| crystal | symmetry | case | functional | remark | result | experiment |
|---|---|---|---|---|---|---|
| tetragonal ZnAl$_{2}$GeN$_{4}$ | I-42m | - | r2SCAN | - | r2SCAN-BTE phonon thermal conductivity at 300 K, maximised over all directions 81.85 W/m-K | - |
| Sr5CaO6 | C2/m | - | Boltzmann equation in the hybrid HSE06 | - | κ$_{L}$,max/κ$_{L}$,min at 300 K (HSE06, BTE) 1.19; κ$_{L}$ along the lowest-κ$_{L}$ direction (HSE06, 300 K) 5.48 W/m-K; mean relative phonon linewidth at 300 K (BTE, HSE06) 3.18 %; average κ$_{L}$ at 300 K (HSE06, BTE) 5.84 W/m-K | - |
| monoclinic Zn$_{3}$V$_{2}$O$_{8}$ | C2/m | - | r2SCAN+U | - | modulus of rigidity (G) 57 GPa; elastic modulus 150 GPa | - |
| BaAg2SnS4 | I222 | - | r2SCAN | - | ε$_{elec}$ from r2SCAN 6.15 | - |
| Sr2SbH | P4/nmm | - | r2SCAN+rVV10 | - | formation energy from the elements -1.1 eV per atom | - |
| cubic Mn | Im-3m | - | r2SCAN | - | formation energy from the elements 0.0 eV per atom | Mn (β, P4332): formation enthalpy = 2 kJ/mol, or 0.021 eV/atom (298 K) |
| Dy2V2O7 | Fd-3m | - | r2SCAN | 4f moments left out | magnetic moment per atom 0.2 μB per atom | - |
| chalcopyrite AgGaTe$_{2}$ | - | - | r2SCAN with the gap of HSE06, with independent particles | - | optical constant k of the film at 365 nm 1.05; film n at 365 nm 3.08 | - |
| rhombohedral CdGa$_{4}$Sb$_{4}$S | R3m | temperature: 300, mass of: S, mass: 79.0 | Boltzmann equation in r2SCAN+rVV10, with S's mass set to 79 | - | relative coherence contribution to the lattice thermal conductivity at 300 K (BTE, r2SCAN, one element's mass changed) 1.05 %; four-phonon contribution to the total scattering rate of heat-carrying phonons at 300 K with one element's mass modified (BTE, r2SCAN) 16.6 %; phonon mean free path at 50% cumulative lattice thermal conductivity at 300 K (BTE, r2SCAN, one element's mass changed) 96.8 nm; κ$_{L}$ along a at 300 K (BTE, r2SCAN, one element's mass modified) 11.74 W/m-K; b-axis lattice thermal conductivity at 300 K (BTE, r2SCAN) with the atomic mass of one element changed 11.74 W/m-K; phonon thermal conductivity in the c direction at 300 K from the BTE with r2SCAN force constants and one element assigned a different mass 7.49 W/m-K | - |
| triclinic AgZn$_{3}$GaS$_{5}$ | P1 | - | an optimally tuned hybrid (PBE-based, with a spin-orbit correction) | - | offset of the lowest direct gap above the band gap, calculated with the optimally tuned hybrid 0.00 eV | - |
| Nb2W3 | I4/mmm | - | r2SCAN+rVV10 | - | magnetic moment per atom 0.0 μB per atom | - |
| trigonal Mg$_{2}$CdO$_{3}$ | P-3m1 | - | r2SCAN+rVV10 | - | energy of the next band above the CBM at the same k-point, relative to the CBM 4.14 eV; minimum splitting between the top two valence bands near the VBM 0.00 eV; minimum eigenvalue of the hole effective-mass tensor 1.21 mₑ; highest hole effective mass in any crystal direction 2.73 mₑ; abs(E$_{v}$↑ − E$_{v}$↓) 0.00 eV; energy separation to the next band at the valence band maximum 0.00 eV | - |
| TaNbO4 | C2/m | - | the RPA on the rivals' mixture (on r2SCAN's orbitals) | - | energy above the mixture of competing phases (RPA) 64 meV atom⁻¹ | - |
| hexagonal Nb$_{5}$Ge$_{3}$B | P6$_{3}$/mcm | (21-30) face | r2SCAN | - | specific surface energy 2.1 J m-2 | - |
| monoclinic ZrSi$_{2}$O$_{6}$ | C2/c | (1 1 0) face | r2SCAN | - | specific surface energy 1.0 J m-2 | - |
| monoclinic InGaSnO$_{5}$ | P2/m | - | r2SCAN | - | bulk elastic modulus 157 GPa | - |